Crystal & Space group & Method & Volume [Å³/atom] \\
\hline
tetragonal Fe₃Ni₁₂Pd & P4/mmm & DFT (r2SCAN) & 11.1 \\
tetragonal LaPd₄Sn₂ & I4/mcm & DFT (r2SCAN) & 20.0 \\
orthorhombic Mg₅In₂Ga₂ & Cmce & DFT (r2SCAN) & 21.9 \\
Nb3Co6Si2 & Im-3m & DFT (r2SCAN) & 12.4 \\
tetragonal Y₂Rh₅InB₂ & P4/mbm & DFT (r2SCAN) & 14.8 \\
monoclinic Rb₈Fe₂O₇ & P2₁/c & r2SCAN+U & 21.6 \\
triclinic C₁₉H₁₄FNO₂ & P1̄ & r2SCAN+rVV10 & 9.5 \\
Rb6ZnO4 & P63mc & DFT (r2SCAN) & 21.2 \\